Simulation summary

According to PBE0-D3(BJ)//ωB97X-D3(BJ), the gas-phase ion-pair formation e⁻ + Cu(nacnac)(PF3) → Cu(PF3)⁻ + nacnac⁺ (rearranged) + e⁻ (nacnac: N,N'-dimethyl-2,4-pentanediiminato) (remark: not checked against measurements) has a thermochemical threshold energy at 0 K of 7.35 eV.
At the optB88-vdW//rev-vdW-DF2 level, the elementary step SiH2Cl2* → SiH2Cl* + Cl* on NiSi(111) (Ni/Si termination, CO precoverage 8.6 nm⁻²) (1.16 nm² cell) (remark: not checked against measurements; the surface itself rearranges; the layer rearranges into a higher form than its reference, and a lower one may exist) shows a reaction energy (each species adsorbed separately) of -0.19 eV.
At the hybrid DFT (HSE06) level, the N_C-S_C associate in 4H-SiC (4H polytype, charge 0, spin 1/2, on the hexagonal site of C and the quasi-cubic site of C, about Cs symmetry, nucleus: N with 4 Si at 1.82 to 2.03 Å, part of the defect, 5.2 Å from the atom with the most spin) (remark: probably depends on the cell's size) shows a principal ¹⁴N hyperfine value (smallest in size) of 0.30 MHz, a principal ¹⁴N hyperfine value (middle in size) of 0.31 MHz, a principal ¹⁴N hyperfine value (largest in size) of 0.86 MHz and a core-polarization part of the isotropic ¹⁴N hyperfine coupling of -0.17 MHz.
According to RPBE-D3//r2SCAN+rVV10, dicobalt hexacarbonyl tert-butylacetylene adsorbed on hydroxylated monoclinic HfO2(-111), with 2.3 terminal OH, 2.3 bridging OH and 2.3 H2O per nm² (coverage 0.76 per nm², intact) (remark: not checked against measurements) has an adsorption energy (negative if bound) of -0.80 eV.
According to r2SCAN-D4//ωB97X-D3(BJ), the gas-phase reaction ScCl3 + CH3CH2OH → Sc(CH3CH2O)Cl2 + HCl (remark: the same calculation in ωB97M-V missed its lab check on transition metals' reaction enthalpies) has a reaction enthalpy at 298 K of 9.9 kJ/mol.
At the r2SCAN on HSE06 geometries level, Be on Al's site next to Zr on Al's site in wurtzite AlN in P63mc (charge +1, spin 1/2, about C1 symmetry, nucleus: Al with 4 N at 1.87 to 1.89 Å, 1.88 Å from the atom with the most spin) shows a quadrupole coupling eQVzz/h of ²⁷Al of -3.35 MHz and a net spin on the atom (in its Voronoi cell) of -0.003 electrons.
At the hybrid DFT (HSE06) level, a regular Si-Si bond with added 2 F near the interface of SiO2 on Si0.75Ge0.25(001) strained to Si (1.5 Å into the Si0.75Ge0.25 from interface 1) (remark: one site in one model; shallow levels aren't counted; includes a wider rearrangement of the stack; its depth differs with its charge) shows a stable charge across the gap of Si0.75Ge0.25 of 0.00 e.
At the transition-state theory on HSE06-D3(BJ)//r2SCAN+rVV10 level, the reaction O-H* + (O)2SiH(NMe2)* → (O)3SiH* + HNMe2 (later ligand exchange; following O-H* + SiH(NMe2)3 → O-SiH(NMe2)2* + HNMe2 and then O-H* + O-SiH(NMe2)2* → (O)2SiH(NMe2)* + HNMe2; the grafted Si is bonded to two O of the surface) on hydroxylated Al2O3(0001) of the α phase, with 15.3 bridging OH groups per nm² (1.37 nm² cell) (remark: r2SCAN+rVV10 missed its lab check on barriers; a higher saddle may lie on the way) shows a log10 of the rate constant of crossing the barrier in s⁻¹ (100 °C) of 0.9, a log10 of the rate constant of crossing the barrier in s⁻¹ (200 °C) of 3.4, a log10 of the rate constant of crossing the barrier in s⁻¹ (300 °C) of 5.0 and a log10 of the rate constant of crossing the barrier in s⁻¹ (400 °C) of 6.1.
According to optB86b-vdW on r2SCAN geometries, Be diffusion by exchange with a vacancy in Ni2Si in Pnma (on Ni's site, paired with a vacancy of Ni, axes b < a < c) (remark: the same calculation in r2SCAN missed its lab check) has an activation energy of diffusion at a fixed vacancy concentration of 1.00 eV.
At the PW6B95-D3(BJ)//ωB97X-D3(BJ) level, the gas-phase abstraction Ru(CH3)Cp(CO)2 + CH3 → Ru(CH2)Cp(CO)2 + CH4 (remark: the same calculation in ωB97M-V missed its lab check on transition metals' reaction enthalpies) shows a reaction enthalpy at 298 K of -26.0 kJ/mol.
At the r2SCAN-D4//ωB97X-D3(BJ) level, the gas-phase dissociative electron attachment e⁻ + ZrCl3(hfac) → ZrCl2(hfac) + Cl⁻ (hfac: hexafluoroacetylacetonato) (remark: not checked against measurements) shows a thermochemical threshold energy at 0 K of 0.01 eV.
At the G0W0@ωB97X-D3(BJ)//ωB97X-D3(BJ) level, gaseous CrBr (name: chromium monobromide) (remark: not checked against measurements) shows a binding energy of occupied level 7 (counted from the highest, with levels of like energy grouped) of 10.7 eV and a binding energy of occupied level 8 (counted from the highest, with levels of like energy grouped) of 22.1 eV.
At the ωB97M-V//ωB97X-D3(BJ) level, the association complex formed by WH2(O)F2 and AlH3 in the gas phase before they exchange ligands to yield WH3(O)F and AlH2F (singlet) (remark: not checked against measurements) shows an enthalpy at 298 K relative to the separated reactants of -151.2 kJ/mol.
According to HSE06 ΔSCF on r2SCAN+rVV10 geometries, a surface Zr atom (bonded to 7 O, and to O of the adsorbate; 1.7 Å below the adsorbate-free surface's top heavy atom) beside intact adsorbed Si(OEt)4 on surface-hydroxylated m-ZrO2(-111) (4.5 OH_br/nm²) (coverage 0.75 per nm²) (remark: its lab check passed, but had no case like this; its calibration, in a metal, may not carry over; a bond of the surface opens; less sure for a transition metal in a compound) has a core-level Zr 3d5/2 binding energy (from the vacuum level of the adsorbate-free surface, calibrated to one measured line) of 186.44 eV.
According to hybrid DFT (HSE06), polar orthorhombic (Pca21) Hf0.5Zr0.5O2 with Ge on 6.25% of the cation sites and Ce on 6.25% of the cation sites (stress-free, one quasi-random Hf14Zr14Ge2Ce2O64 cell, single domain, axis 1 the long one and 3 along the polarization as counted from fluorite) (remark: not checked against measurements) has a piezoelectric constant e33 of -1.76 C/m², a piezoelectric constant e31 of -2.42 C/m², a piezoelectric constant e32 of -1.71 C/m², a piezoelectric constant e15 of -0.59 C/m² and a piezoelectric constant e24 of 0.97 C/m².
At the LAK on r2SCAN geometries level, an In atom (bonded to 4 O; to 5 O without the defect; 3.87 Å from the defect) at an O vacancy (charge +2; the missing O was bonded to 1 In and 2 Ga; nearest metals Ga at 2.1 Å, In at 2.3 Å, Ga at 2.4 Å, Ga at 3.0 Å and In at 3.5 Å) in amorphous In-Ga oxide (In:Ga = 1:1) (remark: such values missed their lab check, which had only other elements; a learned potential made the glass) shows a quadrupole coupling C_Q of ¹¹⁵In of 307 MHz.
At the r2SCAN+rVV10 level, the reaction Si-O + HCl → Si-Cl + H-O of one molecule with one Si-O bond in glassy Zn2SiO4 (at one 1.63 Å bond picked as typical, with the attacked Si bonded to 4 O, and the leaving O to 1 Si and 2 Zn at angles of 122° and 129° to the bond) (remark: this method missed its lab check on reaction energies; a learned potential made the glass; other bonds change too; the search is unsure in glasses with a metal; the molecule falls apart with no barrier) shows a free energy of reaction (each gas at 1 bar, 25 °C) of 2.12 eV, a free energy of reaction (each gas at 1 bar, 400 °C) of 2.72 eV and a free energy of reaction (each gas at 1 bar, 900 °C) of 3.50 eV.
At the DFT (r2SCAN) level, an O atom (bonded to 2 In, 1 Ga and 1 Zn; to 1 In, 1 Ga and 1 Zn without the defect; 3.93 Å from the defect) at an O vacancy with one H 2.3 Å away (charge -1; as H on metal; the missing O was bonded to 2 In and 2 Ga; the metals nearest to the vacant site are In at 1.8 Å, Ga at 2.2 Å, In at 2.4 Å, Ga at 2.4 Å and In at 2.8 Å) in amorphous In-Ga-Zn-O (In:Ga:Zn = 3:2:1) (remark: such values missed their lab check; a learned potential made the glass; metals trap two of the electrons, and in HSE06 such forms are almost never as stable as charge +1) shows a quadrupole coupling C_Q of ¹⁷O of -2.45 MHz and a field-gradient asymmetry η of 0.59.
At the PBEsol ΔSCF on r2SCAN+rVV10 geometries level, a C atom (in CO; bonded to O, and to 3 Cu of the surface) of the adsorbed product of the step CCTBA → CO* + C11H10Co2O5* (CCTBA dissociates at its Co-C bond) on pristine Cu(111) (coverage 1.14 per nm²) (remark: its lab check passed, but had no case like this; the product may have lower forms) shows a core-level C 1s binding energy (from the Fermi level, calibrated to one measured line) of 285.76 eV.
At the r2SCAN on HSE06 geometries level, manganese substituting for yttrium in cubic O3Y2 (charge +1, spin 3/2, on the Y site with 6 O at a mean 2.28 Å, about S6 symmetry, nucleus: Mn with 6 O at 1.99 to 2.00 Å, part of the defect and with the most spin) (remark: not checked against measurements) shows a quadrupole coupling eQVzz/h of ⁵⁵Mn of 11.8 MHz.
According to DFT (r2SCAN), Mg_i in c-BN (neutral) has a distance from Mg to B (the 2nd nearest B) of 1.90 Å, a stretching force constant between Mg and B (the 2nd nearest B) of 17.1 eV/Å², a distance from Mg to B (the 3rd to 4th nearest B) of 1.94 Å, a stretching force constant between Mg and B (the 3rd to 4th nearest B) of 15.1 eV/Å², a distance from Mg to N (the 4th to 5th nearest N) of 1.98 Å and a stretching force constant between Mg and N (the 4th to 5th nearest N) of 7.0 eV/Å².
At the RPBE ΔSCF on r2SCAN+rVV10 geometries level, an O atom (in C12H10Co2O6; bonded to C, and to 2 Mo of the surface) of reacted dicobalt hexacarbonyl tert-butylacetylene (rearranged) on half-monolayer (2×1) phase of O in triply coordinated sites on Mo(110) (coverage 0.55 per nm²) (remark: its lab check passed, but had no case like this; other products may be lower) shows a core-level O 1s binding energy (from the Fermi level, calibrated to one measured line) of 531.53 eV.
At the HSE06 ΔSCF on r2SCAN+rVV10 geometries level, a Zr atom (in C4H13N2OZr; bonded to O and 2 N, and to 2 O of the surface) of the adsorbed product of the step O-Zr(NMe2)3* + H2O → O-Zr(NMe2)2(OH)* + HNMe2 (earlier: Zr(NMe2)4 binds at O-H and loses NMe2 as HNMe2) on amorphous InGaZnO4 with a surface OH density of 6.9 nm⁻² (coverage 0.86 per nm²) (remark: its lab check passed, but had no case like this; one small patch, and a learned potential made the glass; the surface is metastable, as it has a lower form; its calibration, in a metal, may not carry over; the product may have lower forms; less sure for a transition metal in a compound) shows a core-level Zr 3d5/2 binding energy (from the vacuum level of the adsorbate-free surface, calibrated to one measured line) of 185.96 eV.
According to ωB97M-V//ωB97X-D3(BJ), the reactant complex of the gas-phase ligand exchange Cu(P(CH3)3)(acac) + SiH2Cl2 → Cu(P(CH3)3)Cl + SiH2ClOC(CH3)(CHC(CH3)(O)) (singlet; acac: acetylacetonate) (remark: not checked against measurements) has an enthalpy at 298 K relative to the separated reactants of -37.2 kJ/mol.
According to r2SCAN+rVV10, non-centrosymmetric orthorhombic Pca21 Hf0.5Zr0.5O2 co-substituted with N on 3.12% of the anion positions and F on 3.12% of the anion positions (stress-free, one quasi-random Hf16Zr16O60N2F2 cell, uniform polarization reversal through the tetragonal structure) (remark: not checked against measurements) has a switching barrier of 65.1 meV per formula unit, an energy of the reversed state relative to the start, with the dopants left in place of 0.8 meV per formula unit and a spontaneous polarization (half the charge switched along c) of 50.7 μC/cm².
According to r2SCAN+rVV10, the band of the Si-O stretch of O bonded to Hf and Si (the higher in wavenumber of 2 such; one mode per cell) at the reacting site before the step O-H* + (O)2Hf(C5H5)(NMe2)* → (O)3Hf(C5H5)* + HNMe2 (earlier: HfCp(NMe2)3 binds at O-H and loses NMe2 as HNMe2, then the grafted group loses NMe2 as HNMe2 to another O-H) on amorphous SiO2 surface with 4.1 OH groups per nm² (1.5 nm² cell) (remark: one small patch, and a learned potential made the glass) has a mean length of the stretching bonds of 1.608 Å, a Cartesian force constant between the bond's two atoms (along the bond) of 26.5 eV/Å² and a share of the named motion in the band of 53 %.
At the RPBE on rescaled r2SCAN geometries level, a freestanding 0.55-nm-thick (001)-oriented thin film of HfSi2 in Cmcm (3 atomic layers) (remark: this method missed its lab check on elements' work functions) shows a work function of 4.18 eV.
At the binary-encounter-Bethe (BEB) theory on G0W0 levels//ωB97X-D3(BJ) level, gaseous TeMe(NHMe) (name: methyl(methylamido)tellurium) (remark: not checked against measurements) shows an electron-impact ionization rate coefficient (Maxwellian electrons, kT = 2 eV) of 1e-15 m³/s, an electron-impact ionization rate coefficient (Maxwellian electrons, kT = 3 eV) of 5.9e-15 m³/s, an electron-impact ionization rate coefficient (Maxwellian electrons, kT = 5 eV) of 2.9e-14 m³/s and an electron-impact ionization rate coefficient (Maxwellian electrons, kT = 10 eV) of 1.2e-13 m³/s.
According to RPBE on rescaled r2SCAN geometries, a freestanding 0.95-nm-thick (110)-oriented thin film of ScAl in Pm-3m (4 atomic layers) has a density of states at the Fermi level of 0.626 states/(eV atom).
According to HSE06 ΔSCF on r2SCAN geometries, H_i in zinc-blende ZnS in F-43m (charge +1, atom: S with 1 H at 1.35 Å and 3 Zn at 2.40 to 2.41 Å, 1.3 Å from the defect) (remark: such values missed their lab check, which had only other elements) has a core-level S 2p binding-energy shift (relative to the perfect crystal) of 1.76 eV.
According to transition-state theory on r2SCAN+rVV10, one adsorbed Ni atom on an Ag(100) substrate (remark: this method missed its lab check on barriers) has a rate per path of hopping in the easiest direction (25 °C) of 1.2 s⁻¹, a rate per path of hopping in the easiest direction (100 °C) of 400 s⁻¹, a rate per path of hopping in the easiest direction (250 °C) of 300000 s⁻¹ and a rate per path of hopping in the easiest direction (400 °C) of 1.2e+07 s⁻¹.
According to rev-vdW-DF2, Si2Cl6 adsorbed on Si-terminated tetragonal MoSi2(112) precovered with 3.2 PF3 per nm² (1.24 nm² cell) (remark: an adsorbed state may be short-lived) has a longest Cl-Si bond length within the adsorbate of 2.06 Å and a Si-Si bond length within the adsorbate of 2.35 Å.